First-principles data

- Ba3InO (Pm-3m, #221): TM density of electronic states g(E) within roughly 0.4 eV on either side of the Fermi level 0.800 states/eV per atom
- Al2Mg2NiPd3 (I4mm, #107): WC density of electronic states g(E) within roughly 0.4 eV on either side of the Fermi level 0.403 states/eV per atom
- IrRh5V2 (I4/mmm, #139): r2SCAN+rVV10 density of electronic states g(E) within roughly 0.4 eV on either side of the Fermi level 0.649 states/eV per atom
- Pt2Ru (C2/m, #12): PBEsol+SOC density of electronic states g(E) within roughly 0.4 eV on either side of the Fermi level 1.281 states/eV per atom
- Ag2Au4CdZn (I4/mmm, #139): PBEsol density of electronic states g(E) within roughly 0.4 eV on either side of the Fermi level 0.287 states/eV per atom, Hill-averaged shear modulus G_H 26.00 GPa, polycrystalline Young's modulus (Hill) 73.38 GPa, highest Γ-point phonon frequency of the simulation cell 165.7 1/cm, ν (Hill average) 0.411, polycrystalline longitudinal elastic wave velocity v_l 3.432 km/s
- PrPt2ScZn (F222, #22): PBEsol+SOC density of electronic states g(E) within roughly 0.4 eV on either side of the Fermi level 1.708 states/eV per atom, largest local spin magnetic moment μ_spin 1.958 μ_B, highest atom-resolved orbital moment m_L in absolute value 1.776 μ_B
- AuPdSn (Imm2): r2SCAN density of electronic states g(E) within roughly 0.4 eV on either side of the Fermi level 0.370 states/eV per atom, direction-averaged Drude plasma frequency 6.591 eV, orientation-averaged ρλ product 10.69 10⁻¹⁶ Ω m²
- Se8Te3W (R-3m, #166), at 3 GPa: rVV10 density of electronic states g(E) within roughly 0.4 eV on either side of the Fermi level 0.416 states/eV per atom
- B2Ga2LuY3 (Cm, #8): SG4 density of electronic states g(E) within roughly 0.4 eV on either side of the Fermi level 0.730 states/eV per atom
- LiMgSc4 (P-1, #2): r2SCAN (remark: doubtful: the cells may differ in a second way, such as a distortion that only some of them made, so their differences needn't come from the stated change) density of electronic states g(E) within roughly 0.4 eV on either side of the Fermi level 1.154 states/eV per atom, highest Γ-point phonon frequency of the simulation cell 358.8 1/cm, alloy formation enthalpy from the Cmcm parent compounds Sc2Mg and Sc2Li -2.317 meV atom⁻¹
- MoV (Pm-3m, #221): MS-PBEl density of electronic states g(E) within roughly 0.4 eV on either side of the Fermi level 0.846 states/eV per atom, alloy formation energy referenced to the Im-3m phases of molybdenum and vanadium -146.9 meV atom⁻¹
- As2Ga3Hg3SbTe3 (Cm, #8): r2SCAN+SOC density of electronic states g(E) within roughly 0.4 eV on either side of the Fermi level 0.055 states/eV per atom
- Sn2Ti5Zr (I4/mmm, #139): r2SCAN density of electronic states g(E) within roughly 0.4 eV on either side of the Fermi level 1.301 states/eV per atom, highest Γ-point phonon frequency of the simulation cell 260.1 1/cm
- Fe4Co2Al3Si3 (Imm2): AM05 density of electronic states g(E) within roughly 0.4 eV on either side of the Fermi level 0.368 states/eV per atom
- Hf3NbPd8 (Immm, #71): vdW-DF density of electronic states g(E) within roughly 0.4 eV on either side of the Fermi level 0.511 states/eV per atom
- B8CaNb2Sr (Immm, #71): r2SCAN+SOC density of electronic states g(E) within roughly 0.4 eV on either side of the Fermi level 0.271 states/eV per atom
- Pd3Ta2 (Fmmm, #69): LDA density of electronic states g(E) within roughly 0.4 eV on either side of the Fermi level 0.694 states/eV per atom
- Mn3Sc2Sn (C2/m, #12): r2SCAN density of electronic states g(E) within roughly 0.4 eV on either side of the Fermi level 0.807 states/eV per atom, spin polarisation in the vicinity of the Fermi level -40.13 %, highest Γ-point phonon frequency of the simulation cell 225.2 1/cm, largest local spin magnetic moment μ_spin 3.899 μ_B
- InNi3 (P6_3/mmc, #194): LDA density of electronic states g(E) within roughly 0.4 eV on either side of the Fermi level 1.215 states/eV per atom, spin polarisation in the vicinity of the Fermi level -9.65 %, largest local spin magnetic moment μ_spin 0.101 μ_B
- AlAuMg (F-43m, #216): optB88-vdW density of electronic states g(E) within roughly 0.4 eV on either side of the Fermi level 0.393 states/eV per atom
- Co8GeSi3 (Pm-3m, #221): r2SCAN density of electronic states g(E) within roughly 0.4 eV on either side of the Fermi level 1.150 states/eV per atom
- Al3Cu6Mo2Ta (Cmmm, #65): rev-vdW-DF2 density of electronic states g(E) within roughly 0.4 eV on either side of the Fermi level 0.374 states/eV per atom
- NiPtSi2Ti2 (Pmn2_1, #31): PBEsol (remark: doubtful: the average over energy may be far from the value at the Fermi level itself, and can even change the other way) density of electronic states g(E) within roughly 0.4 eV on either side of the Fermi level 0.477 states/eV per atom
- Al2HgSrZn (Cmcm, #63): LDA (VWN) density of electronic states g(E) within roughly 0.4 eV on either side of the Fermi level 0.375 states/eV per atom
- CrV3W2 (Amm2, #38): r2SCAN density of electronic states g(E) within roughly 0.4 eV on either side of the Fermi level 0.920 states/eV per atom, highest Γ-point phonon frequency of the simulation cell 311.2 1/cm, alloy formation enthalpy from the I4/mmm parent compounds V2W and Cr2W -31.16 meV atom⁻¹
- L12 Pd3Ti: r2SCAN density of electronic states g(E) within roughly 0.4 eV on either side of the Fermi level 0.820 states/eV per atom, highest Γ-point phonon frequency of the simulation cell 250.0 1/cm
- Pd2TaZn (Fmmm, #69): HSE06 density of electronic states g(E) within roughly 0.4 eV on either side of the Fermi level 0.639 states/eV per atom, highest Γ-point phonon frequency of the simulation cell 215.8 1/cm
- AlGaSe4Y6 (C2/m, #12): HSE06 density of electronic states g(E) within roughly 0.4 eV on either side of the Fermi level 0.193 states/eV per atom
- AlAs2Ga5N4 (P3m1, #156): PBEsol density of electronic states g(E) within roughly 0.4 eV on either side of the Fermi level 0.132 states/eV per atom
- C2SiTi2W (P3m1, #156): LDA density of electronic states g(E) within roughly 0.4 eV on either side of the Fermi level 0.398 states/eV per atom
- La4PbRh4Si3 (I4mm, #107), cell parameters taken from Y4Rh4PbSi3: r2SCAN+SOC density of electronic states g(E) within roughly 0.4 eV on either side of the Fermi level 0.759 states/eV per atom
- Au6BiIn3Sb2 (P1, #1): HISS+SOC density of electronic states g(E) within roughly 0.4 eV on either side of the Fermi level 0.325 states/eV per atom